First-principles data

1. cubic Y2O3 (Ia-3), F on O's site next to Zr on Y's site, charge +1, spin 1/2, on the Y site with 6 O at a mean 2.28 Å, about C1 symmetry, nucleus: Y with 6 O at 2.25 to 2.34 Å, 3.48 Å from the atom with the most spin: DD-PBE0 on HSE06 geometries net unpaired spin inside the atomic Voronoi polyhedron 0.004 electrons
2. gas-phase protolysis MoH2(EtCp)2 + HCOOH → MoH(EtCp)2(HCOO) + H2: PBE0-D3(BJ)//ωB97X-D3(BJ) (remark: the same calculation in ωB97M-V missed its lab check on activation energies) ΔH‡ (298 K, singlet path, vs. separated reactants) 134.7 kJ/mol
3. Ta₂AlC (P6₃/mmc, hexagonal), Li diffusing interstitially: optB86b-vdW on r2SCAN geometries (remark: not checked against measurements) E_m in the (001) plane 0.62 eV, upper limit on the migration energy for diffusion in all three dimensions 5.12 eV, solution energy at the highest saddle point, relative to bulk Li 2.16 eV
4. (101̄4)-oriented MnCl₂ surface, reaction Mn* + Cl* + C2H6(g) → Mn(C2H5)* + HCl(g) at a top Mn atom (originally bonded to 5 Cl), 1.58 nm² surface cell: rev-vdW-DF2//r2SCAN+rVV10 (remark: not checked against measurements) ligand uptake energy (negative = exothermic) 2.58 eV
5. wurtzite GaN (P63mc), Ca on Ga's site next to In on Ga's site, charge +1, spin 1, about Cs symmetry, nucleus: Ca with 5 N at 2.19 to 2.90 Å, part of the defect, 2.26 Å from the atom with the most spin: r2SCAN on HSE06 geometries C_Q(⁴³Ca) 2.76 MHz, net unpaired spin inside the atomic Voronoi polyhedron 0.069 electrons
6. TMS-silylated amorphous SiO₂ with 2.1 O-SiMe3 and 2.1 OH per nm², I atom (bonded to Hf; one of 4 alike) of intact adsorbed HfI4, coverage 0.69 × 10¹⁴ cm⁻²: r2SCAN ΔSCF on r2SCAN+rVV10 geometries (remark: its lab check passed, but had no case like this; one small patch, and a learned potential made the glass; the surface is metastable, as it has a lower form) E_B(I 3d5/2) (adsorbate-free surface E_vac = 0, calibrated to one experimental line) 623.80 eV
7. α-Al2O3 (R-3c), Hf on Al's site next to a vacancy of Al, charge +1, spin 3/2, about C1 symmetry, nucleus: O with 3 Al at 1.84 to 2.00 Å, 3.06 Å from the atom with the most spin: DD-PBE0 on HSE06 geometries (remark: the ground state is unsure) isotropic hyperfine interaction with the oxygen-17 nucleus -18.7 MHz, axial component of the ¹⁷O hyperfine tensor, (A∥ − A_iso)/2 -40.6 MHz, ¹⁷O NQCC -12.8 MHz, net unpaired spin inside the atomic Voronoi polyhedron 0.780 electrons
8. 3C-SiC (F-43m), Au on Si's site, 3C polytype, charge -1, spin 1, about C3v symmetry, nucleus: Au with 4 C at 2.11 to 2.14 Å, part of the defect and with the most spin: HSE06 (remark: the ground state is unsure) net unpaired spin inside the atomic Voronoi polyhedron 0.429 electrons, s-orbital spin population in the atom's PAW sphere -0.011 electrons, PAW-sphere p spin population of the atom 0.156 electrons, d-orbital spin population in the atom's PAW sphere 0.244 electrons
9. fluorinated monoclinic HfO2(-111), with 18.3 F per nm², reaction Hf(NMe2)3* + F* + Ga(NMe2)3(g) → Hf(NMe2)4* + GaF(NMe2)2(g) at a top Hf atom (originally bonded to 6 F; already out on the surface, 6.3 Å from its lattice site), in a rebuilt form of the surface, 1.31 nm² cell: RPBE//r2SCAN+rVV10 (remark: not checked against measurements; includes a rearrangement of the surface; the surface has many rebuilt forms, and lower ones may exist; the surface is metastable, as it has a lower form) ligand uptake energy (negative = exothermic) 2.05 eV
10. ordered Mg₀.₂₅Zn₀.₇₅Se (P4̄3m, cubic), Pd incorporated on the Zn sublattice (Pd_Zn), chemically ordered alloy: r2SCAN (remark: this charge state isn't settled) d_min(Pd–Se), q = +1 2.50 Å, Pd dopant offset from the lattice site at q = +1 0.01 Å
11. NiSi₂ (Fm3̄m, cubic), vacancy-mediated Y diffusion, substituting for Ni, as a complex with a vacant Ni site: PBEsol on r2SCAN geometries (remark: the same calculation in r2SCAN missed its lab check) extrinsic diffusion activation energy (fixed vacancy concentration) 0.77 eV
12. an Al vacancy near the interface of Si3N4 on the polar faces of Al0.25Ga0.75N, 5.8 Å into the Al0.25Ga0.75N from interface 1, the metal face, (0001), of Al0.25Ga0.75N against Si3N4, at a site bonded to 4 N, Fermi level at the VBM of Al0.25Ga0.75N, against fcc Al: r2SCAN (remark: one site in one model; the defect moves or rebonds away from this site; not checked against measurements) formation energy (q = +3) 8.68 eV, formation energy (q = +2) 9.31 eV
13. diamond (C), substitutional Pt dopant (Pt_C), charge -1, spin 3/2, about Td symmetry, nucleus: C with 4 C at 1.54 to 1.56 Å, 2.96 Å from the atom with the most spin, mean of 12 alike: HSE06 ¹³C Fermi contact term a 5.20 MHz, dipolar part of the ¹³C hyperfine interaction, (A∥ − A_iso)/2 -0.38 MHz, net unpaired spin inside the atomic Voronoi polyhedron 0.019 electrons, s-orbital spin population in the atom's PAW sphere 0.002 electrons, PAW-sphere p spin population of the atom 0.010 electrons
14. CaF2 (Fm-3m), Na on Ca's site next to Y on Ca's site, in its lowest form at each charge: HSE06 (remark: not checked against measurements) relaxation volume in charge state 0 0.7 Å³, minimum dE_f/dε over defect orientations for biaxial tensile strain in the (001) plane, charge state 0 -8 meV/%, upper bound over defect orientations of the formation energy change per unit tensile biaxial strain in the (001) plane, defect charge 0 -4 meV/%, dE_f/dε for uniaxial stress ∥ [110] (ε > 0 in tension, q = 0, min. over orientations) -5 meV/%, strain derivative of the defect formation energy for uniaxial stress along [110] (tensile strain positive), charge state 0, maximum over defect orientations 1 meV/%
15. Te-doped AlN (P63mc, 2.78% of N sites substituted, 1.3×10²¹ cm⁻³), neutral dopant superlattice, lattice fixed at the undoped r2SCAN value, C_s site, without SOC: HSE06 on r2SCAN geometries (remark: not checked against measurements; the valence band edge is ill-defined) calculated mean energy of the minority-spin Te p level in the gap relative to the VBM 0.64 eV, calculated bottom of the minority-spin Te p level in the gap above the valence band edge 0.22 eV, calculated top of the minority-spin Te p impurity band in the band gap, measured from the valence band maximum 1.12 eV, filling fraction of the minority-spin Te p state in the bandgap 100 %, Te site projection of the spin-minority Te p-derived gap state 43 %
16. monoclinic ZrO₂ (P2₁/c, monoclinic), Os incorporated on the Zr sublattice (Os_Zr), charge -3, spin 1/2, about C1 symmetry, nucleus: Zr with 7 O at 2.10 to 2.25 Å, 2.9 Å from the atom with the most spin: HSE06 (remark: hardly checked against measurements for such a metal; this charge is never the stable one; the isotropic part is numerically unsure by about 3 MHz; the isotropic part lacks core polarization) isotropic component of the ⁹¹Zr hyperfine tensor -3.66 MHz